Calculated properties

HSE06 gives Ta on Hf's site near the interface of monoclinic HfO2(001) on amorphous SiO2 (m-HfO2, 1.0 Å from interface 2, 7×O coordination) (remark: one site in one model; this method missed its lab check) an effective correlation energy U for defect charge q = 0 of 0.82 eV.
TASK predicts that a vacancy on the Ga site near the interface of SiO2 on both polar surfaces of GaN (3.3-Å depth in GaN relative to interface 1, (0001) (Ga-polar) GaN face adjoining SiO2, bonded to 4 N atoms) (remark: one site in one model; a broken-symmetry spin state; the same calculation in HSE06 missed its lab check) has an effective correlation energy U for defect charge q = 0 of 0.40 eV.
HISS gives Ga vacancy point defect near the junction of GaN(0001) and Al0.5Ga0.5N lattice-coherent with it in the plane (6.2-Å depth in GaN relative to interface 1, (0001) (Ga-polar) GaN face adjoining Al0.5Ga0.5N, bonded to 4 N atoms) (remark: one site in one model; a broken-symmetry spin state; the same calculation in HSE06 missed its lab check) an effective correlation energy U for defect charge q = 0 of 0.53 eV.
r2SCAN predicts that the nitrogen-on-oxygen substitutional defect in amorphous indium-gallium-zinc oxide (In:Ga:Zn molar ratio of 1:2:1) (O site, first coordination shell in the undefected structure: 2 Ga (1.82, 1.87 Å) + 1 In (2.08 Å)) (remark: a learned potential made the glass; not checked against measurements, and a related check on crystals missed; a single hole may be bound too weakly; one site in one model; includes a lasting rearrangement of the glass) has an effective electron–electron correlation energy U of 0.83 eV.
HSE06 predicts that interstitial hydrogen near the SiO2/Si(111) heterointerface (on the a-SiO2 side, 2.0 Å from interface 1, bonds: 1 O at charge +1, 1 Si at charge -1) (remark: one site in one model; its rebonding leaves an atom further out short of a bond; the defect moves or rebonds away from this site; its depth differs with its charge; this method missed its lab check) has an effective correlation energy U for defect charge q = 0 of 0.39 eV.
TASK gives interstitial H near the amorphous Al2O3/β-Ga2O3(-201) interface (0.2 Å into the β-Ga2O3 from interface 1, bonded to 1 O at charge +1, bonded to 3 Al at charge -1) (remark: one site in one model; its depth differs with its charge; the same calculation in HSE06 missed its lab check) an effective correlation energy U for defect charge q = 0 of -3.67 eV.
HSE06 predicts that hafnium in place of silicon close to where SiO2 meets the polar surfaces of the 4H polytype of SiC (2.5 Å into the amorphous SiO2 from interface 2, the C face, (000-1), of 4H-SiC against SiO2, at a site bonded to 1 C + 3 O) (remark: one site in one model; includes a wider rearrangement of the stack; its rebonding leaves an atom further out short of a bond; this method missed its lab check) has an effective correlation energy U for defect charge q = +1 of 1.72 eV, an effective correlation energy U for defect charge q = 0 of -0.36 eV and an effective correlation energy U for defect charge q = -1 of 1.21 eV.
HSE06 gives a Ga vacancy near the interface of pseudomorphic Al0.25Ga0.75N on GaN(0001) (4.2 Å into the Al0.25Ga0.75N from interface 1, the Ga face, (0001), of GaN against Al0.25Ga0.75N, at a site bonded to 4 N) (remark: one site in one model; the defect moves or rebonds away from this site; a broken-symmetry spin state; this method missed its lab check) an effective correlation energy U for defect charge q = +1 of 0.02 eV.
TASK predicts that O interstitial near the o-Hf0.5Zr0.5O2(100)/a-SiO2 interface (3.0 Å into the orthorhombic Hf0.5Zr0.5O2 from interface 2, bonded to 1 Hf + 2 Zr at charge +1, bonded to 1 Hf + 2 Zr at charge -2) (remark: one site in one model; includes a wider rearrangement of the stack; the defect moves or rebonds away from this site; its depth differs with its charge; the same calculation in HSE06 missed its lab check) has an effective correlation energy U for defect charge q = 0 of 0.93 eV.
HISS predicts that substitutional In on an Hf site near the amorphous HfO2/amorphous InGa3Zn2O8 interface (d = 0.4 Å from interface 1 into a-HfO2, local coordination 6 × O) (remark: one site in one model; involves a charge at which the stack's own anions bond to each other; not converged with the cell's size; the same calculation in HSE06 missed its lab check) has an effective correlation energy U for defect charge q = 0 of -0.80 eV.
HSE06 predicts that substitutional N on an O site near the amorphous Al2O3/amorphous InGa3Zn2O8 interface (mixed Al/Ga coordination (2 Al, 1 Ga), 1.2 Å inside a-Al2O3 from interface 1) (remark: one site in one model; includes a wider rearrangement of the stack; not converged with the cell's size; this method missed its lab check) has an effective correlation energy U for defect charge q = +2 of 0.27 eV.
r2SCAN predicts that an interface-adjacent H interstitial in the Al2O3/In0.5Ga0.5As(110) heterostructure (0.1 Å into the In0.5Ga0.5As from interface 2, the lower (110) face of In0.5Ga0.5As against Al2O3, bonded to 1 As at charge +1, bonded to 1 Ga at charge -1) (remark: one site in one model; its depth differs with its charge; the same calculation in HSE06 missed its lab check) has an effective correlation energy U for defect charge q = 0 of -1.04 eV.
HSE06+D3(BJ) gives an O vacancy near the interface of amorphous Al2O3 on monolayer WSe2 (3.8 Å into the amorphous Al2O3 from interface 2, at a site bonded to 3 Al) (remark: one site in one model; a nearby site is lower; a lower state of another sort isn't counted; not converged with the cell's size; a lower structure may be missing; this method missed its lab check) an effective correlation energy U for defect charge q = +1 of -0.80 eV.
HISS gives an N vacancy near the interface of Si3N4 on Si(001) (2.3 Å into the amorphous Si3N4 from interface 2, at a site bonded to 3 Si) (remark: one site in one model; includes a wider rearrangement of the stack; the carrier is trapped on other atoms nearby; its rebonding leaves an atom further out short of a bond; the same calculation in HSE06 missed its lab check) an effective correlation energy U for defect charge q = 0 of 0.24 eV.
HISS predicts that interstitial O near the interface of amorphous HfO2 on amorphous In3GaZn2O8 (4.3 Å into the amorphous In3GaZn2O8 from interface 2, bonded to 2 In + 2 Zn at charge +2, bonded to 3 In + 1 Zn at charge -2) (remark: one site in one model; includes a wider rearrangement of the stack; the defect moves or rebonds away from this site; not converged with the cell's size; the same calculation in HSE06 missed its lab check) has an effective correlation energy U for defect charge q = 0 of 0.45 eV.
HISS gives an interface-adjacent O interstitial in the Al2O3/GaN(0001) heterostructure (2.2 Å into the GaN from interface 1, the Ga face, (0001), of GaN against Al2O3, bonded to 4 Ga at charge +2, bonded to 3 Ga at charge -2) (remark: one site in one model; not converged with the cell's size; the same calculation in HSE06 missed its lab check) an effective correlation energy U for defect charge q = -1 of -1.46 eV.